[optB86b-vdW] monoclinic Be2PdI6 (C2/m): interchain binding energy = 149 meV/Å, excess energy of a freestanding 1D chain over the lowest-energy crystal = 174 meV/Å
[r2SCAN+rVV10] SbBr (P21/m): interchain binding energy = 214 meV/Å